DFT results

DD-PBE0 on HSE06 geometries predicts that the (C_{Si} + O_{N}) complex in β-silicon nitride (charge 0, spin 1/2, on the N site with 3 Si at a mean 1.73 Å, about Cs symmetry, nucleus: N with 1 C at 1.46 Å and 2 Si at 1.76 to 1.78 Å, 1.46 Å from the atom with the most spin, mean of 2 alike) (remark: the sign means little, as η is near 1) has a quadrupolar coupling constant CQ for nitrogen-14 of -3.57 MHz.